## hexagonal vanadium disilicide (P6$_2$22), disorder due to antisite defects, Bragg–Williams S = 0.76 (1 perfect order, 0 complete disorder), ferromagnetic initial moments, no thermal vibrations, orientationally averaged, spin-up and spin-down channels conducting in parallel
PBEsol + Kubo-Greenwood results
remark: not checked against measurements; spin mixing could raise it; the host has few or slow carriers, so it may be off severalfold
ρ$_0$: 205 μΩ cm

## orthorhombic nickel monosilicide (Pnma), niobium atoms randomly occupying nickel lattice sites, Ni-site fraction 12%, overall site fraction 6.2/100, no phonons, direction-averaged
PBEsol + Kubo-Greenwood results
remark: a cell changed shape, which a film might not allow; not fully relaxed
ρ$_0$: 172 μΩ cm
concentration-normalised residual resistivity of the defects: 28 μΩ cm per % of sites

## cubic nickel monoaluminide (Pm$\bar{3}$m), gallium atoms randomly occupying aluminum lattice sites, Al-site fraction 12%, overall site fraction 6.1/100, no phonons, direction-averaged
LDA + Kubo-Greenwood on PBEsol geometries results
remark: the extrapolation to zero broadening is over 20% unsure; unreliable and perhaps mostly an artifact, as the method gives even the perfect crystal a sizable resistivity
ρ$_0$: 0.86 μΩ cm
concentration-normalised residual resistivity of the defects: 0.14 μΩ cm per % of sites

## cubic titanium nitride (Fm$\bar{3}$m), fluorine atoms randomly occupying nitrogen lattice sites, N-site fraction 6%, overall site fraction 2.9/100, no phonons, direction-averaged
LDA + Kubo-Greenwood on PBEsol geometries results
ρ$_0$: 35.1 μΩ cm
concentration-normalised residual resistivity of the defects: 12 μΩ cm per % of sites

## tetragonal copper dialuminide (I4/mcm), titanium atoms randomly occupying aluminum lattice sites, Al-site fraction 4%, overall site fraction 2.9/100, no phonons, direction-averaged
PBEsol + Kubo-Greenwood results
ρ$_0$: 30.4 μΩ cm
concentration-normalised residual resistivity of the defects: 11 μΩ cm per % of sites

## Ru (P63/mmc), randomly placed Ag atoms on Ru sites, 12.0 per 100 lattice sites, atoms at rest, averaged over directions
LDA + Kubo-Greenwood on PBEsol geometries results
ρ$_0$: 48.2 μΩ cm
concentration-normalised residual resistivity of the defects: 4.0 μΩ cm per % of sites

## amorphous solid Co$_{65}$Ta$_{35}$, melt-quench structure, FM start, frozen ions, spin-up and spin-down conductivities added
PBEsol + Kubo-Greenwood results
remark: this method missed its lab check on glasses; spin mixing could raise it; from only two cells; a learned potential made the glass
zero-temperature resistivity: 148 μΩ cm

## tetragonal zirconium trialuminide (I4/mmm), fluorine atoms inserted at random interstitial positions, D023 phase, concentration of 5.8 per 100 lattice sites, no thermal vibrations, isotropic average
r2SCAN + Kubo-Greenwood on PBEsol geometries results
remark: not checked against measurements
ρ$_0$: 92.0 μΩ cm
concentration-normalised residual resistivity of the defects: 16 μΩ cm per % of sites

## cubic aluminum (Fm$\bar{3}$m), fluorine atoms randomly occupying aluminum lattice sites, 2.9 defects per 100 lattice sites, static lattice, directionally averaged
PBEsol + Kubo-Greenwood results
remark: many defects may have changed form on relaxing
ρ$_0$: 8.8 μΩ cm
concentration-normalised residual resistivity of the defects: 3.1 μΩ cm per % of sites

## cubic molybdenum (Im$\bar{3}$m), germanium atoms randomly occupying molybdenum lattice sites, 6.0 defects per 100 lattice sites, static lattice, directionally averaged
PBEsol + Kubo-Greenwood results
ρ$_0$: 44.3 μΩ cm
concentration-normalised residual resistivity of the defects: 7.4 μΩ cm per % of sites

## cubic scandium trialuminide (Pm$\bar{3}$m), argon atoms randomly occupying scandium lattice sites, Sc-site fraction 12%, overall site fraction 2.9/100, no phonons, direction-averaged
r2SCAN + Kubo-Greenwood on PBEsol geometries results
ρ$_0$: 25.7 μΩ cm
concentration-normalised residual resistivity of the defects: 8.9 μΩ cm per % of sites

## orthorhombic titanium disilicide (Fddd), rhodium atoms randomly occupying titanium lattice sites, Ti-site fraction 9%, overall site fraction 2.9/100, no phonons, direction-averaged
LDA + Kubo-Greenwood on PBEsol geometries results
ρ$_0$: 116 μΩ cm
concentration-normalised residual resistivity of the defects: 41 μΩ cm per % of sites

## cubic tantalum (Im$\bar{3}$m), titanium atoms randomly occupying tantalum lattice sites, 12.0 defects per 100 lattice sites, static lattice, directionally averaged
r2SCAN + Kubo-Greenwood on PBEsol geometries results
remark: spin-orbit coupling, which is left out, would probably raise it
ρ$_0$: 8.2 μΩ cm
concentration-normalised residual resistivity of the defects: 0.68 μΩ cm per % of sites

## Ir (Fm-3m), randomly placed Rh atoms on Ir sites, 5.8 per 100 lattice sites, atoms at rest, averaged over directions
LDA + Kubo-Greenwood on PBEsol geometries results
remark: the extrapolation to zero broadening is over 20% unsure; spin-orbit coupling, which is left out, would probably raise it
ρ$_0$: 0.90 μΩ cm
concentration-normalised residual resistivity of the defects: 0.16 μΩ cm per % of sites

## amorphous solid Ru$_{60}$Si$_{15}$O$_{25}$, melt-quench model, fixed atomic positions
LDA + Kubo-Greenwood on PBEsol geometries results
remark: the same calculation in r2SCAN missed its lab check on glasses; its elements have begun to separate, so it may depend on the cell's size; not fully relaxed; a learned potential made the glass
zero-temperature resistivity: 190 μΩ cm

## cubic rhodium metal (Fm$\bar{3}$m), magnesium atoms randomly occupying rhodium lattice sites, 12.0 defects per 100 lattice sites, static lattice, directionally averaged
r2SCAN + Kubo-Greenwood on PBEsol geometries results
ρ$_0$: 41.0 μΩ cm
concentration-normalised residual resistivity of the defects: 3.4 μΩ cm per % of sites

## cubic tungsten (Im$\bar{3}$m), silver atoms randomly occupying tungsten lattice sites, 12.0 defects per 100 lattice sites, static lattice, directionally averaged
LDA + Kubo-Greenwood on PBEsol geometries results
remark: spin-orbit coupling, which is left out, would probably raise it
ρ$_0$: 71.2 μΩ cm
concentration-normalised residual resistivity of the defects: 5.9 μΩ cm per % of sites

## cubic cobalt disilicide (Fm$\bar{3}$m), nickel atoms randomly occupying cobalt lattice sites, Co-site fraction 17%, overall site fraction 5.8/100, no phonons, direction-averaged
PBEsol + Kubo-Greenwood results
remark: the extrapolation to zero broadening is over 20% unsure
ρ$_0$: 3.5 μΩ cm
concentration-normalised residual resistivity of the defects: 0.60 μΩ cm per % of sites

## amorphous W54Si36C10, melt-quenched, atoms at rest
LDA + Kubo-Greenwood on PBEsol geometries results
remark: the same calculation in r2SCAN missed its lab check on glasses; a learned potential made the glass
zero-temperature resistivity: 194 μΩ cm

## orthorhombic TiAl$_2$ (Cmmm), disorder due to antisite defects, Bragg–Williams S = 0.74 (1 perfect order, 0 complete disorder), ferromagnetic initial moments, no thermal vibrations, orientationally averaged, spin-up and spin-down channels conducting in parallel
LDA + Kubo-Greenwood on PBEsol geometries results
remark: not checked against measurements; spin mixing could raise it; relaxed without spin
ρ$_0$: 145 μΩ cm

## amorphous W48Si12C40, melt-quenched, atoms at rest
LDA + Kubo-Greenwood on PBEsol geometries results
remark: the same calculation in r2SCAN missed its lab check on glasses; some light atoms bonded to each other; a learned potential made the glass
zero-temperature resistivity: 176 μΩ cm

## amorphous solid Ru$_{54}$Si$_{36}$O$_{10}$, melt-quench model, fixed atomic positions
LDA + Kubo-Greenwood on PBEsol geometries results
remark: the same calculation in r2SCAN missed its lab check on glasses; its elements have begun to separate, so it may depend on the cell's size; a learned potential made the glass
zero-temperature resistivity: 238 μΩ cm

## amorphous solid Ni$_{72}$Al$_{18}$O$_{10}$, melt-quench structure, FM start, frozen ions, spin-up and spin-down conductivities added
LDA + Kubo-Greenwood on PBEsol geometries results
remark: the same calculation in PBEsol missed its lab check on glasses; spin mixing could raise it; its elements have begun to separate, so it may depend on the cell's size; a learned potential made the glass
zero-temperature resistivity: 110 μΩ cm

## orthorhombic lutetium monosilicide (Cmcm), lutetium atoms randomly occupying silicon lattice sites, Si-site fraction 12%, overall site fraction 6.2/100, no phonons, direction-averaged
LDA + Kubo-Greenwood on PBEsol geometries results
remark: many defects may have changed form on relaxing; a cell changed shape, which a film might not allow
ρ$_0$: 161 μΩ cm
concentration-normalised residual resistivity of the defects: 26 μΩ cm per % of sites